Computed values

Ni2CoK3F9 (space group C2/m)
functional: r2SCAN
magnetic moment per atom: 0.07 μB per atom